Simulation summary

β-Si<sub>3</sub>N<sub>4</sub>(0001) with mixed NH<sub>2</sub> (6.0 per nm²) and NH (6.0 per nm²) termination, reaction N-SiH(NMe2)2* + NH3 → N-SiH(NH2)(NMe2)* + HNMe2 (co-reactant's ligand exchange; following N-H* + SiH(NMe2)3 → N-SiH(NMe2)2* + HNMe2; the grafted Si is bonded to one NH of the surface), surface cell area 1.50 nm² | r²SCAN+rVV10 (remark: not checked against measurements) | adsorption energy before reaction (negative if bound): -0.40 eV | E(separated products) − E(separated reactants): 0.13 eV | reaction energy at the most stable site found, from separated reactants to separated products: 0.08 eV | reaction energy from separated reactants to adsorbed products, before desorption: -0.22 eV | desorption energy of the volatile product: 0.35 eV
amorphous SiO<sub>2</sub> (4.1 OH/nm²), etch step (*O)3SiF + HF(g) → (*O)2SiF2 + *OH (HF breaking the Si-O back bond, with a neighbouring group of the surface as the proton's relay), Si site, starting bonds (Å): F 1.59, O 1.60, O 1.63, O 1.63, cell 1.45 nm² | ωB97M-V//r²SCAN+rVV10 (remark: not checked against measurements; one patch of a glass that a learned potential made; one site of one small amorphous model; the reference surface relaxed to a lower form; the surface is metastable, as it has a lower form) | adsorption energy before reaction (negative if bound): -0.62 eV | reaction energy with the separated reactants as the zero of energy: -1.47 eV | reaction energy from the separated reactants to the product, at the best site found: -1.61 eV